HISS gives the (101) surface of Ni3CuAl2 (space group P4/mmm) (8.2 Å film) a theoretical band-gap energy of 0.0 eV.